Calculated properties

compound, system, theory, result
layered hexagonal (held flat) ZnO with Li on 4.17% of the cation sites and B on 4.17% of the cation sites, "stress-free, one quasi-random Zn44Li2B2O48 cell", r²SCAN+rVV10, average QTAIM atomic charge of Zn 1.31 e; average QTAIM atomic charge of Li 0.89 e; average QTAIM atomic charge of B 2.42 e; average QTAIM atomic charge of O -1.34 e
monoclinic P21/c ZrO2 co-doped with Zn (6.25%) and W (6.25%) on the cation sublattice, "0 GPa, Zr28Zn2W2O64 quasirandom supercell, single configuration", r²SCAN+rVV10, average QTAIM atomic charge of Zn 1.41 e; average QTAIM atomic charge of Zr 2.68 e; average QTAIM atomic charge of W 3.14 e; average QTAIM atomic charge of O -1.31 e
rock salt ZnO with Zr on 2.08% of the cation sites and compensating vacancies on 2.08% of the cation sites, "stress-free, one quasi-random Zn46ZrO48 cell", r²SCAN+rVV10, average QTAIM atomic charge of Zn 1.34 e; average QTAIM atomic charge of Zr 2.63 e; average QTAIM atomic charge of O -1.33 e